Calculated properties

Within hybrid DFT (HSE06), a N-on-O substitution (4-fold site) in scandium hafnium niobium oxide ScHf2NbO8 (C2) (sublattice concentration 1/16) is found to have a lattice constant a of 5.069 Å, a lattice constant c of 10.30 Å, a mean distance from the doped site to its nearest neighbour of 1.922 Å and a change in volume per atom of 0.578 %.

Within DFT-PBEsol, Mn3Fe4Co2Ni (Pmmm) (remark: doubtful) is found to have a lattice constant a of 2.438 Å, a lattice constant b of 3.480 Å, a lattice constant c of 12.22 Å, a density of 9.044 g/cm³, a mean distance to the nearest neighbour of 2.428 Å and a shortest distance between two atoms of 2.425 Å.

A Hg-on-Ag substitution (5-fold site) in triclinic Ag2Mo2O7 (sublattice concentration 1/8) was studied in DFT (r2SCAN), where its lattice constant a equals 6.024 Å, its lattice constant b equals 7.383 Å, its lattice constant c equals 7.711 Å and its change in volume per atom equals 1.344 %.

SrAu2AgZn2 (P-3m1) was studied in DFT (r2SCAN), where its lattice constant a equals 4.472 Å and its lattice constant c equals 7.171 Å.

Within hybrid DFT (HSE06), CdGaSbTe (R3m) is found to have a lattice constant a of 4.449 Å, a lattice constant c of 22.33 Å, a density of 5.616 g/cm³, a mean distance to the nearest neighbour of 2.710 Å and a shortest distance between two atoms of 2.675 Å.

Within DFT-PBEsol, the mercury cadmium telluride HgCd3Te4 (Cm) is found to have a lattice constant a of 7.955 Å, a lattice constant b of 4.603 Å, a lattice constant c of 15.23 Å, a density of 6.341 g/cm³, a mean distance to the nearest neighbour of 2.812 Å and a mean distance from Cd to its 4 nearest neighbours of 2.813 Å.

Pb4SSe2Te (R3m) was studied in DFT (r2SCAN), where its lattice constant a equals 4.395 Å and its lattice constant c equals 43.02 Å.

intermetallic Sc3Rh2In3 (P-62m) was studied in DFT (r2SCAN), where its lattice constant a equals 7.459 Å, its lattice constant c equals 3.270 Å, its density equals 7.221 g/cm³, its mean distance to the nearest neighbour equals 2.824 Å and its shortest distance between two atoms equals 2.767 Å.

A Mg-on-Ti substitution in intermetallic TiAu2 (I4/mmm) (sublattice concentration 1/9) was studied in DFT (r2SCAN), where its lattice constant a equals 3.440 Å, its lattice constant c equals 8.565 Å, its mean distance from the doped site to its 10 nearest neighbours equals 2.830 Å and its change in volume per atom equals 0.112 %.

Within DFT (r2SCAN), a Sn-on-Bi substitution in intermetallic Na2Li2CaBi2 (R-3m) (sublattice concentration 1/8) is found to have a lattice constant a of 4.958 Å, a lattice constant c of 26.09 Å, a mean distance from the doped site to its 3 nearest neighbours of 2.833 Å and a change in volume per atom of -0.344 %.

YMn2B2 (I4/mmm) was studied in DFT (r2SCAN), where its lattice constant a equals 3.590 Å and its lattice constant c equals 9.967 Å.

A W-on-Mo substitution (next to 3 C and 3 N) in Ta2Mo2CN3 (P3m1) (12.5% W doping) was studied in DFT (r2SCAN) (remark: doubtful: the cells may differ in a second way, such as a distortion that only some of them made, so their differences needn't come from the stated change), where its lattice constant a equals 2.912 Å, its lattice constant c equals 11.53 Å, its mean distance from the doped site to its 6 nearest neighbours equals 2.209 Å and its change in volume per atom equals 0.153 %.

Within DFT (r2SCAN), Sc2ZrNiAu2Al3 (Amm2) is found to have a lattice constant a of 3.565 Å, a lattice constant b of 12.44 Å, a lattice constant c of 7.108 Å, a density of 7.529 g/cm³, a mean distance to the nearest neighbour of 2.649 Å and a shortest distance between two atoms of 2.469 Å.

GaTaO4 (I41md) was studied in hybrid DFT (HSE06), where its lattice constant a equals 6.559 Å and its lattice constant c equals 6.046 Å.

Sc substituting for Ti in TiGa6 (P63/mmc) (1 in 6) was studied in DFT (r2SCAN), where its lattice constant a equals 5.554 Å, its lattice constant c equals 8.980 Å, its mean distance from the doped site to its 12 nearest neighbours equals 2.796 Å and its change in volume per atom equals 1.153 %.

Cu substituting for Zn in Hg3Zn2Te5 (Cm) (1 in 6) was studied in DFT (r2SCAN), where its lattice constant a equals 7.803 Å, its lattice constant b equals 22.46 Å, its lattice constant c equals 4.472 Å, its mean distance from the doped site to its 4 nearest neighbours equals 2.574 Å and its change in volume per atom equals -1.145 %.

C substituting for N in MoN (Pm-3m) (1 in 12) was studied in DFT (r2SCAN), where its lattice constant a equals 4.102 Å, its mean distance from the doped site to its 4 nearest neighbours equals 2.052 Å and its change in volume per atom equals 0.637 %.

A Pb-on-Ti substitution in zirconium titanium tantalum nitride ZrTiTa2N4 (Pmm2) (sublattice concentration 1/4) was studied in DFT (r2SCAN), where its lattice constant a equals 3.048 Å, its lattice constant b equals 5.476 Å, its lattice constant c equals 5.330 Å, its mean distance from the doped site to its 6 nearest neighbours equals 2.456 Å and its change in volume per atom equals 3.979 %.

Within DFT (r2SCAN), Zn substituting for Li in antifluorite Li2S (Fm-3m) (1 in 32) is found to have a lattice constant a of 5.679 Å, a mean distance from the doped site to its 4 nearest neighbours of 2.415 Å and a change in volume per atom of -0.205 %.

Within DFT-PBEsol, an Al-on-Fe substitution in intermetallic FeNi6Ag (P4/mmm) (sublattice concentration 1/4) is found to have a lattice constant a of 3.563 Å, a lattice constant c of 7.114 Å, a mean distance from the doped site to its 12 nearest neighbours of 2.486 Å and a change in volume per atom of 0.326 %.

Within DFT (r2SCAN), B substituting for Zn (site 1 of 2) in HgZn3S4 (Pmn21) (8.33% B) is found to have a lattice constant a of 7.853 Å, a lattice constant b of 6.620 Å, a lattice constant c of 6.332 Å, a mean distance from the doped site to its 4 nearest neighbours of 1.970 Å and a change in volume per atom of -2.006 %.

A Cr-on-Mn substitution in intermetallic MnPtNi2 (I-4m2) (sublattice concentration 1/8) was studied in DFT-PBEsol (remark: doubtful), where its lattice constant a equals 3.618 Å, its lattice constant c equals 7.315 Å, its mean distance from the doped site to its 12 nearest neighbours equals 2.556 Å and its change in volume per atom equals -0.161 %.

Within DFT (r2SCAN), Cu2SiSeTe2 (Cmc21) is found to have a lattice constant a of 12.33 Å, a lattice constant b of 7.024 Å, a lattice constant c of 6.693 Å, a density of 5.609 g/cm³, a mean distance to the nearest neighbour of 2.431 Å and a shortest distance between two atoms of 2.376 Å.

the hafnium tantalum carbide HfTaC2 (R-3m) was studied in DFT (r2SCAN), where its lattice constant a equals 3.207 Å and its lattice constant c equals 15.77 Å.

Y5SiSe4 (I4/m) was studied in DFT (r2SCAN), where its lattice constant a equals 9.166 Å, its lattice constant c equals 5.776 Å, its density equals 5.397 g/cm³, its mean distance to the nearest neighbour equals 2.836 Å and its shortest distance between two atoms equals 2.783 Å.

Within r²SCAN+D3(BJ), an I-on-S substitution (4-fold site) in Bi2OS2 (Cmme) (sublattice concentration 1/12) is found to have a lattice constant a of 5.623 Å, a lattice constant b of 5.688 Å, a lattice constant c of 14.06 Å and a change in volume per atom of 3.846 %.

Within DFT (r2SCAN), Co2NiAl5 (R-3m) is found to have a lattice constant a of 2.716 Å and a lattice constant c of 51.59 Å.

Ga3NP2 (I-4m2) was studied in DFT (r2SCAN), where its lattice constant a equals 3.651 Å, its lattice constant c equals 15.26 Å, its density equals 4.655 g/cm³, its mean distance to the nearest neighbour equals 2.192 Å and its shortest distance between two atoms equals 2.076 Å.

Within DFT (r2SCAN), intermetallic Ba2MgAg7 (P-4m2) is found to have a lattice constant a of 4.600 Å and a lattice constant c of 11.89 Å.

Within DFT (r2SCAN), Cd substituting for Al (next to 5 Al, 4 Ni, 4 Ru and 1 Ti) in TiRu2NiAl2 (P4mm) (1 in 8) is found to have a lattice constant a of 3.041 Å, a lattice constant c of 8.768 Å, a mean distance from the doped site to its 14 nearest neighbours of 2.806 Å and a change in volume per atom of 1.661 %.

A S-on-Se substitution in La6As3TeSe2 (P-1) (sublattice concentration 1/6) was studied in DFT (r2SCAN), where its lattice constant a equals 4.379 Å, its lattice constant b equals 8.813 Å, its lattice constant c equals 9.834 Å, its mean distance from the doped site to its 6 nearest neighbours equals 3.094 Å and its change in volume per atom equals -0.513 %.

A Ru-on-Ir substitution in intermetallic Ti2IrAl3 (P63/mmc) (sublattice concentration 1/6) was studied in DFT (r2SCAN), where its lattice constant a equals 5.142 Å, its lattice constant c equals 8.116 Å, its mean distance from the doped site to its 6 nearest neighbours equals 2.518 Å and its change in volume per atom equals -0.056 %.